| Formula | Symmetry | Case | Method | Result |
|---|---|---|---|---|
| HfNbPt6 | P63/mmc | - | r2SCAN | heat of formation -0.9 eV per atom |
| Cs2Pt3Se4 | Fmmm | (001) surface plane | r2SCAN | ionization energy 3.5 eV |